[AM05] Ag5 Sc2 [I4/mmm]: density of states within about 0.2 eV of the Fermi level = 1.009 states/eV per atom
[r2SCAN] Hf4 Se1 [Pm-3m]: density of states within about 0.2 eV of the Fermi level = 0.592 states/eV per atom, shear modulus (Hill average) = 61.37 GPa, Young's modulus (Hill average) = 157.9 GPa, elastic constant C11 = 278.6 GPa, elastic constant C12 = 45.64 GPa, elastic constant C44 = 38.77 GPa
[LDA] C1 Ge1 Pb1 [I-4m2]: density of states within about 0.2 eV of the Fermi level = 0.544 states/eV per atom
[AM05] Ca3RhCu [P21/m], +1.6% biaxial strain in the (100) plane (remark: doubtful): density of states within about 0.2 eV of the Fermi level = 0.358 states/eV per atom
[LDA] Cr1 Fe4 Rh1 [F-43m] (remark: doubtful): density of states within about 0.2 eV of the Fermi level = 0.949 states/eV per atom, spin polarisation near the Fermi level = 29.29 %, shear modulus (Hill average) = 141.8 GPa, Young's modulus (Hill average) = 357.8 GPa, elastic constant C11 = 415.9 GPa, elastic constant C12 = 166.9 GPa
[LAK] BaMoBiO6 [P312]: density of states within about 0.2 eV of the Fermi level = 0.296 states/eV per atom
[LDA] anti-ReO3-type trisodium nitride: density of states within about 0.2 eV of the Fermi level = 0.667 states/eV per atom, mean Fermi velocity = 1.295 10⁵ m/s, shear modulus (Hill average) = 13.56 GPa, Young's modulus (Hill average) = 34.70 GPa, elastic constant C11 = 66.48 GPa, elastic constant C12 = 6.10 GPa
[vdW-DF-cx] Mo2 Se2 Ta1 Te4 [P3m1]: density of states within about 0.2 eV of the Fermi level = 0.477 states/eV per atom